formula & system & method & remark & segregation energy ΔE_seg from a bulk Ru substitutional site (negative if bound) [eV] \\
\hline
hcp-Ru STGB (101̄3)[12̄10] with Co solute & substitutional at a Ru site 2.6 Å from the GB plane, one solute per 0.67 nm² & DFT-r2SCAN & this method missed its lab check & -0.03 \\